First-principles data

Crystal; System; Theory; Remark; Molecular adsorption energy (negative if bound) [eV]
HfO2(-111) (monoclinic, chlorinated, terminal Cl 2.3/nm², bridging Cl 6.9/nm²); (dimethylamino)trimethylsilane adsorbed, 1.31 nm² surface unit cell; rev-vdW-DF2//r2SCAN+rVV10; "not checked against measurements; includes the strain of a crowded layer"; -0.46
bare (0001) face of ruthenium; "HfCl4 adsorbed on a full inhibitor layer of butanal (bound by butanal → C4H7O* + ½ H2; 3.8 per nm²), less one molecule per cell,, 1.57 nm² surface unit cell"; rev-vdW-DF2//r2SCAN+rVV10; "not checked against measurements; the inhibitors move aside, over an unknown barrier"; -2.11
methyl-terminated amorphous SiO2 with residual OH (2.8 Si-CH3 and 1.4 OH per nm²), a model of SiOCH; "NH3 adsorbed on a full inhibitor layer of (dimethylamino)trimethylsilane (bound by SiMe3(NMe2) + H* → SiC3H9* + C2H7N; 0.7 per nm²), 1.45 nm² surface unit cell"; HSE06-D3(BJ)//r2SCAN+rVV10; "r2SCAN+rVV10 missed its lab check on layers' densities and losses; one patch of a glass that a learned potential made; the slab may have a lower form"; -0.37
TiN(100) (clean surface); WOCl4 adsorbed, 1.16 nm² surface unit cell; optB88-vdW//r2SCAN+rVV10; not checked against measurements; -4.62